DFT results

formula & symmetry & case & functional & remark & result \\
\hline
Hf$_4$O & P$\bar{4}$3m & non-spin-polarized & r²SCAN & - & volume 20 Å³ per atom \\
Mg$_2$SrF$_6$ & P$\bar{3}$1m & - & r²SCAN & - & shear modulus 34 GPa; Young's modulus 87 GPa \\
SnTi$_3$N$_2$ & P6$_3$/mmc & - & r²SCAN & - & shear modulus 101 GPa; Young's modulus 257 GPa \\
Nb$_4$TiC$_4$ & I4/m & - & GGA-PBEsol & - & formation energy -0.7 eV per atom \\
SnBr$_2$F$_2$ & C2/c & - & r2SCAN+rVV10 & - & formation energy -1.7 eV per atom \\
LiPbInO₄ & No. 95 & (001) face & r2SCAN+rVV10 & - & surface energy 1.0 J/m² \\
In$_5$LiTe$_8$ & P$\bar{4}$2m & - & r2SCAN+rVV10 & - & volume 35 Å³ per atom \\
Hf2ZrN & P63/mmc & - & r²SCAN & - & density 10.96 g/cm³; energy above competing phases 88 meV/atom; cohesive energy 6.76 eV/atom; states at Fermi level 0.83 per eV per atom \\
TaTiGaO$_6$ & P4$_2$nm & (100) surface & r²SCAN & - & surface energy 1.1 J/m² \\
CdMg$_4$Te$_5$ & I$\bar{4}$ & - & r²SCAN & - & net magnetic moment 0.0 μB per atom \\
SnMg$_2$SiAs$_4$ & I$\bar{4}$ & - & derived from a search for surface states (r2SCAN+rVV10) & may differ on a face or cut of like energy & share of the crystal's semilocal gap that the face keeps 65 % \\
Re$_3$TlSe$_4$Cl$_2$ & P$\bar{1}$ & As-on-Se substitution & the study of a defect (r2SCAN+rVV10, against HSE06's band edges) & - & defect's formation energy in mid-gap, under the growth that favours it 0.37 eV \\
GaPt$_6$Ti & P4/mmm & - & BEEF-vdW & - & formation energy -0.7 eV per atom \\
SnGa$_{16}$Co$_{47}$ & Fmm2 & - & r²SCAN & - & calculated band gap 0.0 eV \\
Gd$_2$CuO$_4$ (gadolinium cuprate) & I4/mmm & (103) surface & r²SCAN & - & ionization potential 5.4 eV \\
PbNiB$_2$O$_6$ & R$\bar{3}$ & - & r2SCAN+U+rVV10 & - & calculated band gap 1.9 eV \\
Pb₂TmSbO₆ & No. 15 & - & r²SCAN & - & electronic permittivity by r2SCAN 5.14 \\
CaCu5-type Cu$_5$Sr & - & (10$\bar{1}$0) surface & RPBE & relaxed again to a volume 8% larger than its try's & adsorption energy of H by RPBE -0.48 eV; adsorption energy of O by RPBE -1.13 eV; adsorption energy of H less that of O by RPBE 0.65 eV \\
Al$_5$La & P6/mmm & non-spin-polarized & r²SCAN & - & density 3.80 g/cm³; cohesive energy 3.93 eV/atom; states at Fermi level 0.503 per eV per atom \\
Zr$_{32}$C$_{31}$H & Pm$\bar{3}$m & non-spin-polarized & r²SCAN & - & formation energy -1.0 eV per atom \\
ZrRhSi & Pnma & - & r²SCAN & - & formation energy -1.2 eV per atom \\
Ga$_2$Si$_2$O$_7$ & C2/c & - & r2SCAN+rVV10 & - & shear modulus 72 GPa; Young's modulus 183 GPa \\
Ti$_3$C$_2$As & P6$_3$/mmc & (20$\bar{2}$1) surface & r²SCAN & - & surface energy 1.9 J/m² \\
skutterudite rhodium triarsenide & - & (110) surface & r2SCAN+rVV10 & - & surface energy 1.5 J/m² \\